Simulation summary

Mg3CdCu6Si2 [P3m1]
functional: PBEsol
alloy formation enthalpy from the P63/mmc parent compounds Mg2Cu3Si and Cd2Cu3Si: -8.993 meV per atom